We ran r2SCAN meta-GGA on CaZrN2 (P4/nmm) and found that its optical absorption threshold at 10 per micron is 3.260 eV, its spectral reflectance at 589 nm is 22.52 %, its n at 589 nm is 2.797, its extinction coefficient at 589 nm is 0.153, its n at 193 nm is 2.249 and its extinction coefficient at 193 nm is 1.373.
When CsICl6 (R-3) is calculated with HSE06 hybrid DFT, the optical absorption threshold at 10 per micron is 3.337 eV, the spectral reflectance at 589 nm is 13.35 %, the n at 589 nm is 2.151, the extinction coefficient at 589 nm is 0.000, the n at 193 nm is 0.289 and the extinction coefficient at 193 nm is 1.709.
We ran HSEsol on ZnAuI3 (C2/m) (on the lattice of InZnI3) (remark: doubtful: a control may not isolate what it is meant to, or may not be quite as described) and found that its optical absorption threshold at 10 per micron is 3.424 eV, its spectral reflectance at 589 nm is 14.44 %, its n at 589 nm is 2.226, its extinction coefficient at 589 nm is 0.000, its n at 193 nm is 2.090 and its extinction coefficient at 193 nm is 1.270.
We ran rMGGAC on AlAsSiS (P3m1) (-1% biaxial strain in the (0001) plane) and found that its optical absorption threshold at 10 per micron is 3.182 eV, its spectral reflectance at 589 nm is 22.64 %, its n at 589 nm is 2.815, its extinction coefficient at 589 nm is 0.000, its n at 193 nm is 2.087 and its extinction coefficient at 193 nm is 1.773.